* Al$_2$Mg$_3$Zn$_9$ (Immm), (010) surface plane, 9.5 Å thin film: HSE12s work function 4.19 eV
* Ga$_8$RuZr$_2$ (P4/mmm): DFT-LDA density of states within about 0.4 eV of the Fermi level 0.374 states/eV per atom
* LaRbSe$_2$ (R$\bar{3}$m), (11$\bar{2}$0) surface plane, 13.2 Å thin film: DFT (PBEsol) ionization potential 4.30 eV
* Ga$_2$PSb (P1), neutral P-on-Ga antisite (site 5 of 6), 24-atom host supercell, chemical potentials taken from the elemental phases: DFT (PBEsol) formation energy 1.77 eV
* CrRh$_2$ (Cmcm), (010) surface plane, 6.8 Å thin film: DFT-LDA density of states within about 0.2 eV of the Fermi level 1.575 states/eV per atom
* AlAs$_3$In$_5$N$_3$ (Cm), Se atom occupying an As lattice site (site 2 of 3), site fraction 1/9: DFT-LDA density of states within about 0.4 eV of the Fermi level 0.100 states/eV per atom
* Ca$_2$Mg$_3$Zn (P6$_3$/mmc), neutral Mg-on-Zn antisite, supercell of 36 atoms: DFT (PBEsol) density of states within about 0.4 eV of the Fermi level 0.601 states/eV per atom
* VS2 (R3m): DFT (PBEsol) density of states within about 0.4 eV of the Fermi level 0.509 states/eV per atom, spin polarisation near the Fermi level -21.62 %, largest spin moment on one atom 0.890 μB
* 1T-CrTe$_2$, neutral missing Te atom, supercell of 27 atoms: DFT (r2SCAN) density of states within about 0.4 eV of the Fermi level 0.463 states/eV per atom, spin polarisation near the Fermi level 33.80 %, net spin moment of the cell 23.67 μB, largest spin moment on one atom 3.237 μB
* BaCaZnP2 (Cmc21), (100) surface, 8.3 Å film: HSE12s+SOC electron affinity 2.34 eV
* Ca$_3$In$_3$Zn$_8$ (C2/m): HISS density of states within about 0.4 eV of the Fermi level 0.295 states/eV per atom
* C$_2$NbTa (P$\bar{6}$m2), neutral C self-interstitial, 32-atom host supercell, chemical potentials taken from the elemental phases: hybrid DFT (HSE06) (remark: doubtful: it includes the strain energy of another functional's geometry) formation energy 3.09 eV
* Rh4Sn3Sb (Pm), neutral Sn interstitial, 32-atom cell: DFT (PBEsol) (remark: doubtful: a label or description may not fit the structure that was computed) density of states within about 0.4 eV of the Fermi level 0.419 states/eV per atom
* Bi$_6$CaSr (P4/mmm), Cd atom occupying a Bi lattice site (next to 8 Bi and 4 Sr), site fraction 1/24: MACE-MPA-0 (machine-learned potential) substitution energy 0.13 eV
* Cd$_2$Mg$_3$O$_7$Zn$_2$ (Cm): HISS computed widest gap near the Fermi level 3.211 eV, computed gap between filled and empty levels 3.211 eV
* FePTe (P2$_1$/c), (001) surface plane, 13.7 Å thin film: r2SCAN+rVV10 work function 4.77 eV
* CsOsF6 (R-3m): DFT (PBEsol) (remark: doubtful: two programs disagree under PBEsol) median energy of the optical transitions 10.23 eV
* AlAsCaO (P6$_3$mc), (11$\bar{2}$0) surface plane, 5.8 Å thin film: sX-LDA ionization potential 4.95 eV
* AsMnRu$_2$ (Fm$\bar{3}$m), (110) surface plane, 6.3 Å thin film: DFT-LDA (remark: doubtful: it includes the strain energy of another functional's geometry) surface energy 1.81 J/m2
* CuLaO$_3$ (R$\bar{3}$c), Mo atom occupying a Cu lattice site, site fraction 1/8: BEEF-vdW (remark: doubtful: it includes the strain energy of another functional's geometry) substitution energy -6.62 eV
* Au5Cu3 (P4/mmm), (110) surface, 10.0 Å film: r2SCAN+SOC (remark: doubtful: it includes the strain energy of another functional's geometry) surface energy 1.29 J/m2
* Al$_2$C$_4$Mo$_3$Nb$_3$ (P3m1), neutral Al self-interstitial, supercell of 48 atoms: r2SCAN-L (remark: doubtful: the cells may differ in a second way, such as a distortion that only some of them made, so their differences needn't come from the stated change) density of states within about 0.4 eV of the Fermi level 0.539 states/eV per atom
* Ga$_3$Ni (P4$_2$/mnm): MACE-MPA-0 (machine-learned potential) formation energy -0.23 eV/atom
* Rh2CoCu2Al5 (Amm2), (010) surface, 8.3 Å film: hybrid DFT (HSE06) magnetic moment 0.14 μB/atom